Simulation summary

| Formula | Symmetry | Method | Result |
|---|---|---|---|
| InV<sub>4</sub>GeN<sub>2</sub> | P-6m2, no. 187 | HSE06 hybrid DFT | density of states N(E) averaged over approximately E<sub>F</sub> ± 0.2 eV 0.497 states/eV per atom |
| gamma′-AlPt<sub>3</sub> | - | DFT-LDA | density of states N(E) averaged over approximately E<sub>F</sub> ± 0.2 eV 0.649 states/eV per atom; Fermi-surface average of v<sub>F</sub> 3.954 10⁵ m/s |